Formula	Symmetry	Method	Remark	Result
CrRh8	I4/mmm	r²SCAN	metallic, and in good metals electrons carry most of the heat	B/G ratio 1.64; longitudinal sound velocity 6.21 km/s; transverse sound velocity 3.60 km/s; mean sound velocity v_m 4.00 km/s; Debye temp. 498 K; minimum phonon thermal conductivity 1.3 W/(m K)
SrFeCoSi2	I-4m2	r²SCAN	-	CIE 1976 lightness 70; CIELAB a* -2; yellowness (b*) 2; chroma C* 3